Calculated properties

With r2SCAN, we obtain for olivine-type TbNaGeO4 a root mean square displacement (RMSD) of Ge along the crystallographic a axis at 298 K of 0.068 Å, a root-mean-square displacement of germanium atoms along b at 298 K of 0.076 Å, an rms displacement of Ge along c at 298 K of 0.068 Å, a root mean square displacement (RMSD) of O along the crystallographic a axis at 298 K of 0.089 Å, a root-mean-square displacement of oxygen atoms along b at 298 K of 0.094 Å and an rms displacement of O along c at 298 K of 0.087 Å.